Simulation summary

At the MS-PBEl level, trigonal Na2LiFeH6 (space group P-3m1, no. 164) (two-up, one-down spin sequence) shows a maximum local spin moment of 1.097 μB and a ΔE vs. the FM-start solution of 8.233 meV per Fe atom.
According to EAM (force field), PtAu (space group Pm-3m) has an atomic volume of 16.3 Å^3/atom.
According to r2SCAN+rVV10, Ir2NiAg3 (space group C2/m) has an atomic volume of 14.7 Å^3/atom.
According to HSE06, monoclinic K3NaAu2As2 (space group Pm, no. 6) (under 8 GPa pressure) has an atomic volume of 23.2 Å^3/atom.